{"compound": "InGa₃Al₄As₈", "space_group": "Cm", "system": "point defect Ge_{As} (site 5 of 8), substitution level 1/24", "method": "DFT-HSE06", "remark": "doubtful", "calculated largest energy gap near the Fermi level [eV]": 1.332}
{"compound": "Mg₆S₅Se", "space_group": "C2/m", "system": "point defect As_{Se}, substitution level 1/6", "method": "WC", "calculated largest energy gap near the Fermi level [eV]": 1.696, "calculated occupied-unoccupied gap [eV]": 0.052}
{"compound": "CuAu-ordered CuInS₂", "space_group": "P4̄m2", "system": "point defect Bi_{In}, substitution level 1/8", "measured": "undoped CuInS2 (chalcopyrite, I-42d): band gap = 1.53 eV", "method": "r2SCAN+D3(BJ)-ATM", "calculated largest energy gap near the Fermi level [eV]": 0.721, "calculated occupied-unoccupied gap [eV]": 0.721}
{"compound": "Ni₂P₂O₇", "space_group": "C2/m", "system": "point defect V_{O}⁰ (site 3 of 3), periodic cell with 33 atoms", "method": "r2SCAN+rVV10", "remark": "not the ground state", "calculated largest energy gap near the Fermi level [eV]": 1.784, "calculated occupied-unoccupied gap [eV]": 1.784}
{"compound": "B-V₂O₅", "space_group": "C2/c", "system": "point defect Ir_{V}, substitution level 1/8", "measured": "undoped V2O5 (Pmmn): band gap = 2.2 eV (indirect)", "method": "GW (G₀W₀@r2SCAN)", "calculated largest energy gap near the Fermi level [eV]": 1.139, "calculated occupied-unoccupied gap [eV]": 1.139}
{"compound": "Sr₂YAsO₆", "space_group": "R3̄", "method": "HSE12s", "calculated largest energy gap near the Fermi level [eV]": 6.135, "calculated occupied-unoccupied gap [eV]": 6.135}
{"compound": "HgZn₂SeTe₂", "space_group": "P3m1", "system": "point defect Hg_{Zn}⁰ (site 4 of 4), periodic cell with 36 atoms", "method": "DFT-HSE06", "calculated largest energy gap near the Fermi level [eV]": 0.374, "calculated occupied-unoccupied gap [eV]": 0.374}
{"compound": "HgZn₂S₂Se", "space_group": "R3m", "system": "point defect As_{S} (next to 4 Zn), substitution level 1/8", "method": "DFT-HSE06", "remark": "doubtful", "calculated largest energy gap near the Fermi level [eV]": 1.078, "cell spin magnetic moment [μ_B]": 0.000, "maximum atom-resolved spin moment [μ_B]": 0.000}
{"compound": "Zn₃In₂Se₆", "space_group": "R3", "system": "point defect Br_{Se} (site 1 of 4), substitution level 1/18", "method": "DFT-HSE06", "calculated largest energy gap near the Fermi level [eV]": 1.719, "calculated occupied-unoccupied gap [eV]": 0.000}
{"compound": "Zn8SeTe7", "space_group": "P3m1", "system": "neutral H interstitial, 48-atom cell", "method": "r2SCAN0", "calculated largest energy gap near the Fermi level [eV]": 2.553, "calculated occupied-unoccupied gap [eV]": 0.000}
{"compound": "LiMoS₂", "space_group": "P1̄", "method": "DFT-r2SCAN", "calculated largest energy gap near the Fermi level [eV]": 1.174, "calculated occupied-unoccupied gap [eV]": 1.174}
{"compound": "N5S5Cl", "space_group": "C2/c", "system": "C substituting for N (site 1 of 3), 1 in 20", "method": "r2SCAN0", "remark": "doubtful", "calculated largest energy gap near the Fermi level [eV]": 1.929}
{"compound": "Na₂CdSTe", "space_group": "P3m1", "system": "point defect Hg_{Cd}, substitution level 1/9", "method": "PBEsol+D3(BJ)", "calculated largest energy gap near the Fermi level [eV]": 1.230, "calculated occupied-unoccupied gap [eV]": 1.230}
{"compound": "GeAs₂Te₄", "space_group": "R3̄m", "method": "sX-LDA", "calculated largest energy gap near the Fermi level [eV]": 0.439, "calculated occupied-unoccupied gap [eV]": 0.439}
{"compound": "Ga₅AlP₄Sb₂", "space_group": "Pmm2", "system": "point defect Te_{Sb}, substitution level 1/8", "method": "DFT-HSE06", "calculated largest energy gap near the Fermi level [eV]": 0.940, "calculated occupied-unoccupied gap [eV]": 0.000}
{"compound": "RbNaZnS₂", "space_group": "C2/c", "system": "point defect Ag_{Zn}, substitution level 1/6", "method": "DFT (LDA)", "calculated largest energy gap near the Fermi level [eV]": 1.475, "calculated occupied-unoccupied gap [eV]": 0.085}